First-principles data

orthorhombic ZnCuPd3(010) (Cmcm) (8.3 Å thick film) was studied in DFT-HSE06, where its DOS within ~0.2 eV of E_F equals 0.333 states/eV per atom. Fe2CoNi5 (Cmmm) was studied in DFT (LDA), where its DOS within ~0.4 eV of E_F equals 0.893 states/eV per atom, its spin polarization near the Fermi level equals -50.37 % and its highest spin moment of any atom equals 2.783 Bohr magnetons. A neutral N_{i} center in tetragonal IrYAsO (P4/nmm) (simulation box of 32 atoms) was studied in DFT-HSE06, where its DOS within ~0.4 eV of E_F equals 0.149 states/eV per atom. Within WC, a neutral V_{Cu} center in tetragonal CuMgBa (P4/nmm) (24-atom supercell, elemental reference states) (remark: doubtful: it relaxed to a cell whose proportions differ from the given one's by over 8%) is found to have a formation enthalpy of 0.4 eV. orthorhombic VIn2O5(001) (Cmcm) (10.3 Å thick film) was studied in MVS, where its total magnetic moment per atom equals 0.1 μB per atom. Within DFT-HSE06, orthorhombic GaAlO2 (Imm2) is found to have a V/N of 13 Å³ per atom. Within MACE-MPA-0 (machine-learned potential), rhombohedral Pd2Cr2C (R-3m) is found to have an enthalpy of formation of -0.1 eV per atom. The (11-20) surface of Cs4ZnAs2 (R-3m) (12.3 Å film) was studied in HISS+SOC, where its VBM depth below vacuum equals 2.6 eV. A Sn_{Al} center in tetragonal AlY2Mg (P4/mmm) (1-in-8 replacement) was studied in DFT-r2SCAN, where its lattice parameter a equals 5.201 Å, its length of lattice vector c equals 3.741 Å, its avg. dopant–NN distance (8 neighbors) equals 3.260 Å and its ΔV/V (per-atom volumes) equals 0.474 %. Within DFT-r2SCAN, tetragonal ZrHf4C5(110) (I4/m) (10.3 Å thick film) is found to have a WF of 3.7 eV. Within DFT-PBEsol, rhombohedral NiIr(10-10) (R-3m) (3.8 Å thick film) is found to have a total magnetic moment per atom of 0.5 μB per atom. Within DFT-HSE06, rhombohedral AgPd2IrO6 (R3) is found to have a V/N of 12 Å³ per atom.